Calculated properties

PbSnSTe in C2/m, no. 12 by HISS => computed smallest direct gap 0.475 eV
CsAcSe<sub>2</sub> in P6<sub>3</sub>/mmc, no. 194, +0.8% isotropic strain within the (11-20) plane by PBE0 => computed smallest direct gap 4.163 eV
SrPb2O2Br2 in C2/m, on the lattice of SrPb2O2Cl2 by CAM-B3LYP => computed smallest direct gap 6.090 eV
Na2AgCl3 in Immm by PBEsol => computed smallest direct gap 2.820 eV
Rb<sub>2</sub>K<sub>2</sub>SeS in Pmn2<sub>1</sub>, no. 31 by HSE06 => computed smallest direct gap 3.060 eV
Ga<sub>4</sub>BSb<sub>5</sub> in I-4, no. 82 by HISS => computed smallest direct gap 1.667 eV, hole mass (harmonic mean over directions) 0.135 m_e
In<sub>2</sub>Ga<sub>2</sub>AlSb<sub>5</sub> in I-4m2, no. 119 by HISS => computed smallest direct gap 1.168 eV, hole mass (harmonic mean over directions) 0.129 m_e
TiNH in F-43m by HSE06 => computed smallest direct gap 1.416 eV
BiSb<sub>3</sub>STe<sub>5</sub> in Pm, no. 6, +2.4% strain along the [001] axis, no transverse cell relaxation by vdW-DF-cx => computed smallest direct gap 0.268 eV
BeMg<sub>4</sub>S<sub>4</sub>Te in R3m, no. 160 by HSE06 => computed smallest direct gap 1.940 eV, hole mass (harmonic mean over directions) 0.413 m_e
NaAlTe2 in P-4m2 by WC => computed smallest direct gap 1.186 eV
MgCN<sub>2</sub> in R-3m, no. 166, -0.8% axial strain in the [11-20] direction by PBEsol => computed smallest direct gap 4.510 eV
Ba<sub>2</sub>Nb<sub>2</sub>O<sub>7</sub> in C2/m, no. 12, pressurized to 8 GPa by BEEF-vdW => computed smallest direct gap 3.731 eV
RaTe in Fm-3m, no. 225 by optB88-vdW => computed smallest direct gap 2.071 eV
Ba<sub>4</sub>Ge<sub>3</sub>O<sub>10</sub> in I4/mmm, no. 139, -0.75% axial strain in the [110] direction by optPBE-vdW => computed smallest direct gap 0.513 eV
Hf2HgI2Br2 in C2/m, on the lattice of Ti2HgI2Br2 by HISS => computed smallest direct gap 1.391 eV